Simulation summary

| Crystal | Symmetry | Case | Method | Remark | Result |
|---|---|---|---|---|---|
| gas-phase reaction AlMe2Cl(OMe2) → AlMe2Cl + Me2O | - | - | PBE0-D3(BJ) | this method missed its lab check | bond dissociation enthalpy at 298 K 95.2 kJ/mol; molar reaction entropy Δ_rS_m at 298 K and 1 bar 170 J/(mol K) |
| antipolar orthorhombic (Pbca) HfO2 with Gd on 3.12% of the cation sites and Nb on 3.12% of the cation sites | - | stress-free, one quasi-random Hf30GdNbO64 cell | r2SCAN+rVV10 | - | effective number of nearest neighbors of Gd 6.8; mean bond length around Gd 2.287 Å; effective number of nearest neighbors of Hf 6.8; mean bond length around Hf 2.134 Å; effective number of nearest neighbors of Nb 6.6; mean bond length around Nb 2.050 Å |
| gas-phase dissociative electron attachment e⁻ + SiCpH3 → SiH3⁻ + Cp | - | - | r2SCAN-D4//ωB97X-D3(BJ) | not checked against measurements | thermochemical reaction threshold ΔE(0 K) 1.44 eV |
| an interstitial H2 molecule in amorphous In-Ga-Zn oxide (In:Ga:Zn = 1:2:1) | - | mean over sites beside voids | HSE06 (relaxed in HSE06) + transition-state theory with r2SCAN prefactors | a learned potential made the glass; not checked against measurements | log10(Γ/s⁻¹) of the minimum-barrier H2 → H(metal) + hydroxyl transition, q = 0, T = 100 °C 5.1; log10(Γ/s⁻¹) of the minimum-barrier H2 → H(metal) + hydroxyl transition, q = 0, T = 250 °C 6.9; log10(Γ/s⁻¹) of the minimum-barrier H2 → H(metal) + hydroxyl transition, q = 0, T = 400 °C 7.9 |
| uncovered Cu(111) compared with a SiOCH surrogate, methylated amorphous SiO2 carrying 2.8 Si-bound CH3 and 1.4 OH per nm² | - | initial uptake of RuO4 after the inhibitor aniline (100 Pa; a layer with a one-molecule gap in each cell wherever it stays), partial pressure of the precursor: 10 Pa | transition-state theory on r2SCAN+rVV10 (no better than guessing on published processes) | this method missed its lab check on sticking probabilities; first steps on ideal surfaces, not a film's selectivity; one patch of a glass that a learned potential made; the slab may have a lower form; this approach missed its lab check on selectivity; uptake on Cu(111) is rough; uptake on SiOCH is rough | log10 of the relative uptake rate on Cu(111) versus SiOCH at 150 °C 5.9; log10 of the relative uptake rate on Cu(111) versus SiOCH at 250 °C 4.9; log10 of the relative uptake rate on Cu(111) versus SiOCH at 350 °C 10.2 |
| glassy Zr2Al2O7 | - | reaction Al-O + H2O → Al-OH + H-O of one molecule with one Al-O bond, for cleavage of an individual 1.75 Å Al–O bond chosen for a low-lying transition state, target Al bearing 4 O, departing O shared by 2 Al and 1 Zr at 108° and 112° to that bond | PBE0-D3(BJ) on r2SCAN+rVV10 geometries | a learned potential made the glass; the molecule falls apart with no barrier; the attacked bond doesn't fully break | computed supercell band gap at Γ in the product state 6.02 eV |
| clean (100) surface of TiN | - | reaction Mo(PhEt)2 → Mo(PhEt)* + PhEt* (Mo(PhEt)2 = bis(ethylbenzene)molybdenum) at a full inhibitor layer of butanethiol (bound by BuSH → C4H9S* + ½ H2; 5.6 per nm²), less one molecule per cell,, surface cell area 1.78 nm² | rev-vdW-DF2//r2SCAN+rVV10 | not checked against measurements; from a constrained structure, not a true saddle; its electronic state is in doubt; the inhibitors move aside, over an unknown barrier; the reference layer relaxed to a lower form | transition-state energy relative to the adsorbed state 8.46 eV |
| amorphous phase of In-Ga-Zn-O with 4:2:3 cation stoichiometry | - | In atom (neighbours O at 2.08, 2.10, 2.11 and 2.13 Å; nearest metal Zn at 3.02 Å; 4.91 Å from the defect) at an O vacancy (charge +1; the missing O was bonded to 2 In and 2 Zn; nearest metals In at 1.9 Å, Zn at 2.2 Å, In at 2.3 Å, Zn at 2.6 Å and In at 3.4 Å) | HSE06 on r2SCAN geometries | a learned potential made the glass; this form is never the stable one in HSE06 | s-projected atomic spin population (PAW sphere) 0.001 electrons; p-projected spin density integrated over the atomic PAW sphere 0.001 electrons; local d spin magnetization in the PAW sphere 0.000 electrons |
| AlEt3 adsorbed on bare rutile SnO2(110) | - | coverage 0.78 per nm², intact | r2SCAN+rVV10 | the gap nearly closes, so it's sensitive to the cell and method; at best metastable, as a reacted form is lower in r2SCAN+rVV10 | nonlocal dispersion contribution to the adsorption energy -0.61 eV |
| single F-for-O substitution in an amorphous InGaZnO4 model obtained by cooling at 3 K ps⁻¹ | - | charge state +1, F⁻ ion bound to one Zn at 2.07 Å and one In at 2.16 Å | r2SCAN meta-GGA | a learned potential made the glass | highest local vibrational mode frequency of the defect (harmonic, frozen host) 328 cm^-1; net atomic charge of that F from Bader analysis -0.79 e |
| reaction MoHCp(CO)2* → MoH(CO)2* + (Cp)* on Mo(110) | - | - | rev-vdW-DF2 | this method puts whole depositions too far uphill | ΔrE for separately adsorbed species 0.23 eV |
| BCl3 adsorbed on hydroxylated monoclinic HfO2(-111), with 2.3 terminal OH, 2.3 bridging OH and 2.3 H2O per nm² | - | molecular adsorption, coverage 0.76 nm⁻² | rev-vdW-DF2//r2SCAN+rVV10 | not checked against measurements; partly dissociated, with a bond stretched by over 18%; a bond of the surface opens | adsorption energy (negative if bound) -1.81 eV |
| amorphous WO3 with an OH density of 4.1 nm⁻², as a model of native W oxide | - | reaction O-H* + Ru(EtCp)2 → O-Ru(EtCp)* + EtCpH (Ru(EtCp)2 = bis(ethylcyclopentadienyl)ruthenium), surface cell area 1.46 nm² | r2SCAN+rVV10 | one patch of a glass that a learned potential made | newly formed Ru-O bond length in the product 2.03 Å |
| cubic TaC | Fm-3m | randomly located tantalum vacancy defects (V_Ta), Ta-site fraction 6%, overall site fraction 2.9/100 | DFT (PBEsol) | - | minimum Ta–Ta nearest-neighbor distance 2.99 Å; minimum Ta–C nearest-neighbor distance 2.09 Å; minimum C–C nearest-neighbor distance 3.03 Å |
| gas-phase dissociative ionization e⁻ + InH(OMe) → In(OMe)⁺ + H + 2 e⁻ | - | - | CCSD(T)//ωB97X-D3(BJ) | not checked against measurements | thermochemical reaction threshold ΔE(0 K) 9.20 eV |
| the gas-phase reaction SiH3(NsBu2) → SiH(NsBu2) + H2 | - | - | PBE0-D3(BJ) | - | reaction enthalpy change, ΔH_rxn (298 K) 154.5 kJ/mol; molar reaction entropy Δ_rS_m at 298 K and 1 bar 111 J/(mol K) |
| Ru | P63/mmc | free-standing 0.86 nm diameter [10-10] nanowire, 20 atoms per repeat | r2SCAN meta-GGA | magnetic here, unlike the bulk, perhaps spuriously; functionals differ widely on its moments; a lower magnetic state may have been missed | DOS at EF 0.816 states/(eV atom) |
| polar orthorhombic (Pca21) Hf0.5Zr0.5O2 with Yb on 6.25% of the cation sites and compensating vacancies on 1.56% of the O sites | - | cell and ions relaxed to zero stress, single Hf15Zr15Yb2O63 SQS cell | r2SCAN meta-GGA | not checked against measurements | unit-cell edge length a 5.274 Å; cell parameter b 5.063 Å; unit-cell parameter c 5.102 Å |
| a-Si3N4 surface bearing 4.3 NH2 groups and 4.3 NH groups per nm² | - | Mo(CO)6 adsorbed on a full inhibitor layer of benzenethiol (bound by PhSH + NH2* → C6H5S* + NH3; 3.4 per nm²), less one molecule per cell,, surface cell area 1.16 nm² | HSE06-D3(BJ)//r2SCAN+rVV10 | not checked against measurements; one patch of a glass that a learned potential made; the slab has a lower form | non-dissociative adsorption energy (negative if bound) -0.56 eV |
| TaHF⁺ formation from gas-phase TaH2F (e⁻ + TaH2F → TaHF⁺ + H + 2e⁻) | - | - | CCSD(T)//ωB97X-D3(BJ) | not checked against measurements | thermochemical reaction threshold ΔE(0 K) 10.86 eV |
| pristine (010) facet of β-phase Ga2O3 | - | O atom (in C5H7O2; bonded to C, and to Ga of the surface; one of 2 alike) of reacted acetylacetone (enol) (split into C5H7O2 (on Ga) and H (on O)), surface concentration Γ = 0.73 nm⁻² | r2SCAN ΔSCF on r2SCAN+rVV10 geometries | not checked against measurements; the surface is metastable, as it has a lower form; other products may be lower | O 1s CLS w.r.t. the C-bound O site of gas-phase H(acac) 1.08 eV; initial-state part of the O 1s shift (relative to O bonded to C in gaseous Hacac) 2.32 eV; final-state (screening) part of the O 1s shift (relative to O bonded to C in gaseous Hacac) -1.24 eV |
| formation of the CF3⁺ fragment ion via e⁻ + Se(CF3) → Se + CF3⁺ + 2e⁻ in the gas phase | - | - | r2SCAN-D4//ωB97X-D3(BJ) | not checked against measurements | thermochemical reaction threshold ΔE(0 K) 11.70 eV |
| tetragonal Mo2N | I4_1/amd | Co diffusing by the vacancy mechanism, substitutional on the Mo site, paired with V_Mo | r2SCAN meta-GGA | not checked against measurements; the host's order may not be its lowest; the perfect host can distort, which makes this less sure; a lower path may be missing; activation energies built on it missed their lab check | migration barrier in all three dimensions 2.58 eV; peak energy of the highest impurity–vacancy exchange step, measured from the most strongly bound impurity–vacancy pair 1.05 eV |
| amorphous phase of In-Ga-Zn-O with 4:1:1 cation stoichiometry | - | O atom (bonded to 2 In and 2 Zn at 1.93 to 2.37 Å), defect-free, melt-quenched sample 1 | r2SCAN with semicore states | such values missed their lab check; a learned potential made the glass | ¹⁷O NMR quadrupolar coupling parameter C_Q -1.53 MHz |